Computed values

According to HSE06, an iron–gold defect pair (Fe_i–Au_Si) in diamond cubic Si (Fd-3m, No. 227) (charge 0, spin 3/2, about Cs symmetry, nucleus: Si with 3 Si at 2.33 to 2.34 Å, 1 Au at 2.42 Å and 1 Fe at 2.91 Å, 2.91 Å from the atom with the most spin) (remark: the isotropic part lacks core polarization) has an isotropic hyperfine interaction with the ²⁹Si nucleus of -18.2 MHz and a ²⁹Si dipolar hyperfine coupling T (A∥ = a_iso + 2T) of -1.18 MHz.
According to DD-PBE0 on HSE06 geometries, a titanium–silicon defect pair (Ti_Si–Si_N) in β-Si3N4 (charge +3, spin 1, on the N site with 3 Si at a mean 1.74 Å, about Cs symmetry, nucleus: Si with 3 N at 1.70 to 1.75 Å, 2.71 Å from the atom with the most spin, mean of 2 alike) (remark: the isotropic part lacks core polarization) has an isotropic hyperfine interaction with the ²⁹Si nucleus of -9.19 MHz and a ²⁹Si dipolar hyperfine coupling T (A∥ = a_iso + 2T) of -2.46 MHz.
At the DD-PBE0 on HSE06 geometries level, a molybdenum-for-silicon substitution (Mo_Si) in 4H-SiC (P6_3mc, No. 186) (4H polytype, charge +1, spin 1/2, on the quasi-cubic site of Si, about Cs symmetry, nucleus: Si with 4 C at 1.87 to 1.90 Å, 3.08 Å from the atom with the most spin, mean of 2 alike) (remark: the isotropic part lacks core polarization) shows an isotropic hyperfine interaction with the ²⁹Si nucleus of -43.5 MHz and a ²⁹Si dipolar hyperfine coupling T (A∥ = a_iso + 2T) of -2.70 MHz.